Compound, Symmetry, Functional, Remark, Result, experimental value
cubic LaSn3(100)/rhombohedral BaSnF6(01-12), -, r2SCAN+rVV10 with HSE06 band edges, this method failed a lab check: a barrier's change between two metals on one substrate, electron barrier 0.805 eV; hole barrier 6.95 eV, -
NbS2/ML ZrNCl contact, -, r2SCAN+rVV10 with HSE06 band edges, "this method failed a lab check: a barrier's change between two contacts, against spectra", electron barrier 1.64 eV; hole barrier 1.24 eV, -
trigonal SnS2(0001) on top of tetragonal HfO2(101), -, r2SCAN+rVV10, -, work of separation 0.469 J/m²; shortest distance across 3.06 Å; interface dipole -0.707 eV, -
In0.375Ga0.625As/In0.75Al0.25P heterostructure on a (001) In0.375Ga0.625As substrate, -, HSE06 with spin–orbit coupling, -, electron barrier from the first layer into the second 0.596 eV; hole barrier from the first layer into the second 0.564 eV; calculated first layer's gap 0.743 eV; calculated second layer's gap 1.90 eV, -
tetragonal Ir5Zn2GaAl2, "P4/mmm, No. 123", DFT (PBEsol), -, density 15.04 g/cm³; energy above competing phases 26 meV/atom; states at Fermi level 0.23 per eV per atom, -
cubic KBr(110)/SnSe(100) (Pnma), -, r2SCAN+rVV10 with HSE06 band edges, -, valence offset (film less substrate) -2.23 eV; conduction offset (film less substrate) 2.31 eV, -
trigonal MgCl2(0001)/P-AuBr(001), -, r2SCAN+rVV10 with HSE06 band edges, -, valence offset (film less substrate) -3.12 eV; conduction offset (film less substrate) 1.37 eV, -
Mg2Ir2Si, Immm, DFT (PBEsol), -, density 9.30 g/cm³; energy above competing phases 20 meV/atom; states at Fermi level 0.39 per eV per atom, -
cubic CaO(100) on top of monoclinic ZrO2(11-1), -, r2SCAN+rVV10, -, work of separation 1.01 J/m²; shortest distance across 2.11 Å; interface dipole -1.60 eV, -
tetragonal Fe9Co6B2, "I41/amd, No. 141", r2SCAN meta-GGA, -, strain at the best simple match to GaAs(001) that keeps its symmetry 0.9 %, -
hexagonal GaN(11-20)/tetragonal ZrO2(100), -, r2SCAN+rVV10 with HSE06 band edges, -, valence offset (film less substrate) 1.89 eV; conduction offset (film less substrate) -0.604 eV, "the interface of GaN with ZrO2: valence band offset 1 eV (GaN's edge is the higher, film, ZrO2 by atomic layer deposition, XPS), conduction band offset 1.2 eV (ZrO2's edge is the higher, film, ZrO2 by atomic layer deposition, XPS)"
monolayer PtTe2 on HfN(100), -, r2SCAN+rVV10, the sheet didn't stay whole, unrelaxed work of separation 1.56 J/m²; spacing 2.90 Å; work function of the contact 2.31 eV; change of vacuum level on adding the sheet 2.20 eV, -
cubic LiI(100)/tetragonal Cu2HgSiTe4(001), -, r2SCAN+rVV10 with HSE06 band edges, -, valence offset (film less substrate) -1.76 eV; conduction offset (film less substrate) 2.51 eV, -
(10-11)-oriented hexagonal ZrTi2W2AlC4 surface, "P63/mmc, No. 194", r2SCAN meta-GGA, -, surface energy 2.5 J/m2, -
cubic NbN(100) on top of cubic YH2(111), -, r2SCAN+rVV10, -, work of separation 1.90 J/m²; shortest distance across 2.00 Å; contact potential 0.217 eV, -
cubic MgVO2, "Fd-3m, No. 227", r2SCAN meta-GGA, -, bulk modulus 178 GPa, -
"orthorhombic BaBr2(001) on top of orthorhombic ScAlN2(010) [wurtzite (10-10)], lattice match 2", -, r2SCAN+rVV10, -, work of separation 0.854 J/m²; shortest distance across 2.69 Å; interface dipole -0.0488 eV, -
trigonal W3Mn2Al, "P-3m1, No. 164", r2SCAN meta-GGA, -, volume 15 Å³/atom, -
P2/c GdTaO4(010) on P-3m1 La2O3(0001), -, r2SCAN+rVV10, -, work of separation 1.27 J/m²; shortest distance across 2.24 Å; interface dipole 0.670 eV, -
hexagonal Ta4OsC3, "P63/mmc, No. 194", r2SCAN meta-GGA, -, shear modulus 154 GPa; Young's modulus 397 GPa, -
monoclinic TiTa3C2, "P21/c, No. 14", r2SCAN meta-GGA, -, bulk modulus 248 GPa, -
"Pnma SrSnO3(101) on Fd-3m Ge(100), fit 3", -, r2SCAN+rVV10, -, work of separation 1.45 J/m²; shortest distance across 1.84 Å; interface dipole -0.483 eV, -
trigonal TaNbCH, "P3m1, No. 156", r2SCAN meta-GGA, -, density 10.81 g/cm³; energy above competing phases -7 meV/atom; cohesive energy 6.65 eV/atom; states at Fermi level 0.26 per eV per atom, -
monoclinic Y2Si2O7(110) on top of rhombohedral KHoS2(0001), -, r2SCAN+rVV10, -, work of separation 0.329 J/m²; shortest distance across 2.69 Å; interface dipole 1.03 eV, -
In0.1875Ga0.8125As0.75Sb0.25/Al0.9375Ga0.0625As on GaAs(001), -, HSE06 with spin–orbit coupling, -, electron barrier from the first layer into the second 0.236 eV; hole barrier from the first layer into the second 1.01 eV; calculated first layer's gap 0.726 eV; calculated second layer's gap 1.97 eV, -
cubic Zr6In2N, "Fm-3m, No. 225", r2SCAN meta-GGA, the crystal is unstable, energy given off on taking up solid Mg 0.17 eV per Mg atom, -
cubic La2Hf2O7(110)/monoclinic InTaO4(110), -, r2SCAN+rVV10 with HSE06 band edges, -, valence offset (film less substrate) 0.445 eV; conduction offset (film less substrate) 0.990 eV, -
tetragonal CuInS2(101) on top of cubic PbS(110), -, r2SCAN+rVV10, -, work of separation 0.809 J/m²; shortest distance across 2.49 Å; interface dipole 1.20 eV, -
Hf2OsZn, Fm-3m, DFT (PBEsol), -, density 14.81 g/cm³; energy above competing phases 77 meV/atom; states at Fermi level 0.46 per eV per atom, -
orthorhombic Co2Si(001)/cubic AlSb(110), -, r2SCAN+rVV10 with HSE06 band edges, this method failed a lab check: a barrier's change between two metals on one substrate, electron barrier 0.706 eV; hole barrier 0.848 eV, -
monoclinic Pd5B2(100) on top of 4H SiC(11-20), -, r2SCAN+rVV10, this method failed a lab check: work of separation, work of separation 2.86 J/m², -
"Fm-3m BaF2(111) on Pnma YCuS2(101), fit 3", -, r2SCAN+rVV10, -, work of separation 0.644 J/m²; shortest distance across 2.02 Å; interface dipole -1.31 eV, -